{"formula": "orthorhombic SiP2", "sg": "Pnma", "xc": "r2SCAN+rVV10", "formation energy per atom [eV per atom]": -0.15}
{"formula": "Se6O11F2", "sg": "C2", "xc": "r2SCAN+D4", "formation energy per atom [eV per atom]": -0.88}
{"formula": "BaNi2P8", "sg": "I4/mmm", "xc": "r²SCAN", "formation energy per atom [eV per atom]": -0.35}
{"formula": "spinel Rh2MgO4", "xc": "r2SCAN+U", "formation energy per atom [eV per atom]": -1.58}
{"formula": "AlRh4Sc3", "sg": "R-3m", "xc": "r²SCAN", "formation energy per atom [eV per atom]": -1.10}
{"formula": "BaRbSb", "sg": "P6_3/mmc", "xc": "r²SCAN", "formation energy per atom [eV per atom]": -1.00}
{"formula": "wurtzite zinc monosulfide", "xc": "HSE06+D3", "formation energy per atom [eV per atom]": -0.96, "expt.": "ZnS (zincblende, F-43m): formation enthalpy = -206 kJ/mol, or -1.068 eV/atom (298.15 K)"}
{"formula": "LuScAl2O6", "sg": "Pmc21", "xc": "r2SCANh", "formation energy per atom [eV per atom]": -3.61}